DFT results

According to RPBE//rev-vdW-DF2, RhF on Rh(111) with 4.0 preadsorbed I atoms per nm² (1.01 nm² cell) (remark: the same calculation in rev-vdW-DF2 missed its lab check on clean surfaces) has a ΔEf (vs. Rh(s), HF(g), H2(g)) of 1.20 eV and a ΔΔE_ads vs. clean surface (positive = weaker binding) of 0.20 eV.

According to optB88-vdW//rev-vdW-DF2, CH2CN adsorbed on Ni(111) (remark: the same calculation in rev-vdW-DF2 missed its lab check) has an energy of formation from CH4(g), NH3(g) and H2(g) of 2.74 eV.